Calculated properties

| Compound | Space group | Functional | Remark | Mixing energy relative to GaAl4N5 and ScAl4N5 in the Immm structure [meV atom⁻¹] |
|---|---|---|---|---|
| ScGaAl8N10 | C2/m | r2SCAN+rVV10 | doubtful: it includes the strain energy of another functional's geometry | -6.179 |